First-principles data

r2SCAN+rVV10 gives MgInGaSe4 (space group I-4) a m*_DOS (electrons) of 0.21 m0, a conduction-band effective DOS at 300 K of 2.4e+18 per cm³, a splitting between the lowest and second-lowest conduction bands of 1.17 eV, a hole mass of 1.6 m0, a m*_DOS,h of 5.8 m0 and a VB effective density of states at 300 K of 3.5e+20 per cm³.
r2SCAN gives Pd2CuZn (space group Fm-3m) an imaginary dielectric function ε2 (interband only) at 0.5 eV of 17, an imaginary dielectric function ε2 (interband only) at 0.75 eV of 23, an imaginary dielectric function ε2 (interband only) at 1 eV of 28, an imaginary dielectric function ε2 (interband only) at 1.25 eV of 30, an imaginary dielectric function ε2 (interband only) at 1.5 eV of 24 and an imaginary dielectric function ε2 (interband only) at 2 eV of 17.
r2SCAN gives V2PdC (space group R-3m) a V 3d electron count per atom (filled states) of 3.8, an occupied V 3d band centre relative to EF of -2.72 eV, a Pd 4d electron count per atom (filled states) of 9.2, an occupied Pd 4d band centre relative to EF of -3.45 eV, a C 2p electron count per atom (filled states) of 3.3 and an occupied C 2p band centre relative to EF of -4.84 eV.
r2SCAN+rVV10 gives C22H24Cl4Cu2N6S2 (space group P-1) a hole effective mass at 8° from the normal to the ac plane of 32 m0 and a hole effective mass at 8° from the a axis of 47 m0.
r2SCAN predicts that In2Mo2O7(SeO3)2·H2O (space group C2/c) has an energy separation between the two highest valence bands of 0.00 eV.
r2SCAN gives Zr2Ni2InBi (space group I-42d) a bismuth electric field gradient (Vzz) of 6.79 ×10²¹ V/m², a Bi-site field-gradient asymmetry parameter of 0.00, an unsigned quadrupole coupling constant (QCC) of Bi of 69.3 MHz and a highest NQR transition frequency for Bi of 11.5 MHz.
r2SCAN predicts that Ba3Au8Ga3 (space group C2/m) has a bulk resistivity times mean free path along the axis where the product is largest of 33.4 ×10⁻¹⁶ Ω m².
r2SCAN predicts that ScHfAu4 (space group P4/mmm) has a free-carrier plasma energy without interband screening of 3.60 eV, a minimum principal-axis bare plasma energy ħω_p,min of 1.50 eV, a lowest bulk plasmon energy of 10.90 eV, a fraction of incident sunlight absorbed by an opaque specimen of 51 %, a T_lum (film thickness 10 nm) of 21 % and a spectral width of the hyperbolic regime of 0.33 eV.